O-vacancy defect in a-In-Al-Zn-O of metal composition In:Al:Zn = 3:1:2 (atomic) (Fermi level at the conduction band edge, relative to ½O<sub>2</sub>) was studied in HISS (remark: a learned potential made the glass; not checked against measurements), where its formation energy standard deviation among defect sites, charge +2 equals 0.73 eV. Within HSE06, a complex of Mg replacing Si and a Li interstitial in α-quartz SiO<sub>2</sub> [P3<sub>2</sub>21] (lowest-energy configuration for each charge state) (remark: the supercell may bias an open shell's anisotropy; not checked against measurements) is found to have a lowest eigenvalue of the elastic dipole tensor in charge state 0 (positive for lattice expansion) of -0.2 eV, an intermediate principal elastic dipole component, charge 0 (sign convention: positive = expansive) of 4.4 eV and a P<sub>1</sub> in the 0 charge state (elastic dipole principal values ordered P<sub>1</sub> ≥ P<sub>2</sub> ≥ P<sub>3</sub>, positive for dilatation of the crystal) of 10.7 eV.